First-principles data

formula; case; method; remark; lower-bound estimate of the decadic logarithm of the uptake-rate ratio of oxidised Mo to SiO2 at 250 °C; lower-bound estimate of the decadic logarithm of the uptake-rate ratio of oxidised Mo to SiO2 at 400 °C; lower-bound estimate of the decadic logarithm of the uptake-rate ratio of oxidised Mo to SiO2 at 550 °C; upper limit of log10 of the uptake rate on oxidized Mo over that on SiO2 at 250 °C; upper limit of log10 of the uptake rate on oxidized Mo over that on SiO2 at 400 °C; upper limit of log10 of the uptake rate on oxidized Mo over that on SiO2 at 550 °C
amorphous MoO3 with 4.1 OH per nm² (a model of molybdenum's native oxide) versus amorphous SiO2 with 4.1 OH per nm²; "initial uptake of MoCl5 after the inhibitor 3-hexyne (100 Pa; a full layer wherever it stays), precursor at 10 Pa"; transition-state theory on rev-vdW-DF2//r²SCAN+rVV10 (no better than guessing on published processes); "this method missed its lab check on sticking probabilities; first steps on ideal surfaces, not a film's selectivity; one patch of a glass that a learned potential made; the limits are for a further step that takes 1 s or no time; the slab has a lower form; this approach missed its lab check on selectivity; uptake on SiO2 may be too low; uptake on oxidised Mo is rough"; -1.5; -1.1; -0.9; 1.9; 2.2; 2.0